* TlAcSe2 (space group I41/amd): DFT-r2SCAN density 7.26 g/cm³, energy above competing phases 34 meV/atom, cohesive energy 4.30 eV/atom
* Re2Be (space group P6_3/mmc, #194): DFT-r2SCAN density 16.21 g/cm³, cohesive energy 6.26 eV/atom, states at Fermi level 0.31 per eV per atom
* CaBe2Ge2-type PrIr2Si2: DFT-r2SCAN density 11.16 g/cm³, energy above competing phases 27 meV/atom, states at Fermi level 0.49 per eV per atom
* TiMoB4 (space group Pmmm, #47): DFT-r2SCAN density 6.03 g/cm³, energy above competing phases 58 meV/atom, cohesive energy 6.55 eV/atom, states at Fermi level 0.33 per eV per atom
* LiPtTe (space group F-43m, #216): DFT-r2SCAN density 9.35 g/cm³, energy above competing phases 64 meV/atom, cohesive energy 3.85 eV/atom, states at Fermi level 0.45 per eV per atom
* Fr2YAcS4 (space group P-3m1): DFT-r2SCAN density 5.60 g/cm³, energy above competing phases 34 meV/atom
* ScSiH (space group Cmcm, #63): r²SCAN+rVV10 density 3.32 g/cm³, energy above competing phases 14 meV/atom, cohesive energy 4.46 eV/atom, states at Fermi level 0.17 per eV per atom
* SnTeF6 (space group Fdd2, #43): DFT-r2SCAN density 4.69 g/cm³, cohesive energy 3.63 eV/atom
* AgVF6 (space group R-3): r²SCAN+rVV10 density 4.79 g/cm³, energy above competing phases 9 meV/atom, cohesive energy 4.24 eV/atom
* LiRh6SiP3 (space group P-6m2, #187): DFT-r2SCAN density 8.25 g/cm³, energy above competing phases 3 meV/atom, cohesive energy 5.31 eV/atom, states at Fermi level 0.40 per eV per atom
* La2ZnNiO6 (space group R-3, #148): DFT-r2SCAN density 7.19 g/cm³, cohesive energy 5.65 eV/atom
* Rb3BiO4 (space group Pmn2_1, #31): r²SCAN+rVV10 density 4.36 g/cm³, energy above competing phases 70 meV/atom, cohesive energy 3.44 eV/atom